K3Ir2O6 [R-3, No. 148]; r2SCAN; magnetic moment 0.00 μB/atom
La4SnCSb [Cmcm, No. 63]; r2SCAN; magnetic moment 0.06 μB/atom
KNp4O12 [Im-3m, No. 229]; r2SCAN; magnetic moment 0.06 μB/atom
La6PtAg [I4/mmm, No. 139]; r2SCAN; magnetic moment 0.00 μB/atom
NaCo(SO4)2 [C2/m]; r2SCAN+U; magnetic moment 0.00 μB/atom
TiTaMoMn [P4mm, No. 99]; r2SCAN; magnetic moment 0.00 μB/atom
NaVIO6 [P312, No. 149]; r2SCAN; magnetic moment 0.00 μB/atom
CeMn2Si2 [I4/mmm, No. 139]; r2SCAN; magnetic moment 0.21 μB/atom
Ra2CaCu2HgO6 [P4/mmm, No. 123]; r2SCAN; magnetic moment 0.00 μB/atom
Hf5Ti [Imm2]; r2SCAN; magnetic moment 0.03 μB/atom
TiMnCu4In2 [P4/mmm, No. 123]; r2SCAN; magnetic moment 0.54 μB/atom
Ba4ZnIr2O10 [Cmc2_1, No. 36]; r2SCAN; magnetic moment 0.00 μB/atom